{"formula": "Si₂Cl₆ adsorbed on Ni-terminated δ-Ni₂Si(100) (axes b < a < c) precovered with 1.9 PF₃ per nm²", "case": "1.05 nm² cell", "xc": "rev-vdW-DF2", "shortest Cl–Ni bond length between adsorbate and surface [Å]": 2.29, "maximum Cl–Si bond distance in the adsorbate [Å]": 2.10, "Si-Si bond length of the adsorbed species [Å]": 2.35}
{"formula": "reaction of SiHF₂(SiH₃) with S(O)₂(OH)(OOH) in water to give SiHF₂(OSiH₃) and H₂SO₄", "case": "undissociated molecules at 1 mol/L in pure water, no explicit solvent", "xc": "ωB97M-V/C-PCM//B3LYP-D4", "remark": "checked against only a few measurements", "G(products) − G(reactants) at 25 °C [kJ mol⁻¹]": -575.9}
{"formula": "initial complex formed between WO(CH₃O)Cl₃ and CH₃OH in the gas phase before protolytic cleavage to WO(CH₃O)₂Cl₂ and HCl", "case": "singlet", "xc": "PBE0-D3(BJ)//ωB97X-D3(BJ)", "remark": "not checked against measurements", "ΔH(298 K) relative to separated reactants [kJ mol⁻¹]": -64.3}
{"formula": "gaseous TiO", "case": "name: titanium monoxide", "xc": "ωB97M-V//ωB97X-D3(BJ)", "EA_ad [eV]": 1.22}